First-principles data

## SrTe3O8 (P42/m)
r2SCAN results
shear modulus: 30 GPa
Young's modulus: 81.5 GPa

## monoclinic Mg2Pd2Ga (#15), (11-3) facet
r2SCAN results
work function: 4.12 eV

## Ba3Ta4O12 (Im-3m), temperature: 300
Boltzmann equation in PET-MAD, on a structure that the potential relaxed and DFT didn't results
remark: without scattering by electrons; metallic, and in good metals electrons carry most of the heat; the lattice part leaves out scattering by electrons, so may be too high
lattice thermal conductivity along b at 300 K by the Boltzmann equation in a learned potential: 12.82 W/(m K)
lattice thermal conductivity along c at 300 K by the Boltzmann equation in a learned potential: 12.82 W/(m K)

## orthorhombic HfBeBi (#63)
r2SCAN+rVV10 results
density: 10.56 g/cm³
energy above competing phases: -28 meV/atom
cohesive energy: 4.66 eV/atom
states at Fermi level: 0.32 per eV per atom